Simulation summary

moissanite-6H (silicon carbide), started as P63mc | GFN1-xTB (tight binding) | energy relative to the R3m phase 1.07 meV/atom
wurtzite zinc sulphide (P6₃mc, no. 186), started as wurtzite | PW91+U (remark: doubtful: it includes the strain energy of another functional's geometry) | energy relative to the R3m phase 1.33 meV/atom
rhombohedral perovskite potassium niobium oxide, started as R3c | DFT-LDA (remark: doubtful: it includes the strain energy of another functional's geometry) | energy relative to the R3m phase 0.10 meV/atom